DFT results

* nickel monosilicide (space group Pnma), Al_Si–N_Ni pair with N off-center, MnP structure type, 96-site cell, separated by 4.05 Å (3.48 Å between the unrelaxed lattice sites), 1 common host neighbour(s), N with 3 Si and 1 Ni neighbours: DFT-r2SCAN change in the relaxation volume on pairing 0.3 Å³, largest displacement of a host atom 0.54 Å, Bader charge of Al 1.95 e, shortest Al-Ni distance 2.37 Å, displacement of Al off the lattice site 0.12 Å, Bader charge of N -2.19 e